DFT results

PBEsol run on HfZr in P-6m2, no. 187, (0001) in-plane biaxial strain of +2% finished: DOS within ~0.2 eV of E_F = 0.951 states/eV per atom, average Fermi velocity = 3.061 10⁵ m/s, strain energy = 9.527 meV/atom, ⟨σ_∥⟩ (tension positive) = 3.423 GPa
mBEEF run on NiWP2 in P6_3/mmc, no. 194 finished: DOS within ~0.2 eV of E_F = 0.230 states/eV per atom
PBEsol run on CdNi4Ga3 in R-3m finished: DOS within ~0.2 eV of E_F = 0.434 states/eV per atom
r2SCAN+D3(BJ) run on Ge3S4Te2 in P3m1, no. 156, +1% biaxial strain in (0001), no Poisson relaxation finished: DOS within ~0.2 eV of E_F = 0.499 states/eV per atom, strain energy = 2.244 meV/atom, ⟨σ_∥⟩ (tension positive) = 1.631 GPa